Simulation summary

| Formula | Case | Method | Remark | Result |
|---|---|---|---|---|
| gaseous Mo(NtBu)2Me2 | name: bis(tert-butylimido)dimethylmolybdenum | G0W0@ωB97X-D3(BJ)//ωB97X-D3(BJ) | not checked against measurements | vertical ionization energy from occupied level 19 (counted from the HOMO, degenerate levels as one) 22.3 eV; vertical ionization energy from occupied level 20 (counted from the HOMO, degenerate levels as one) 22.6 eV; vertical ionization energy from occupied level 21 (counted from the HOMO, degenerate levels as one) 26.5 eV |
| gaseous Pd(OH)(Me-amd) | name: (N,N'-dimethylacetamidinato)(hydroxo)palladium | G0W0@ωB97X-D3(BJ)//ωB97X-D3(BJ) | not checked against measurements | vertical ionization energy from occupied level 19 (counted from the HOMO, degenerate levels as one) 21.5 eV; vertical ionization energy from occupied level 20 (counted from the HOMO, degenerate levels as one) 23.4 eV; vertical ionization energy from occupied level 21 (counted from the HOMO, degenerate levels as one) 24.2 eV; vertical ionization energy from occupied level 22 (counted from the HOMO, degenerate levels as one) 26.9 eV; vertical ionization energy from occupied level 23 (counted from the HOMO, degenerate levels as one) 28.0 eV; vertical ionization energy from occupied level 24 (counted from the HOMO, degenerate levels as one) 29.7 eV |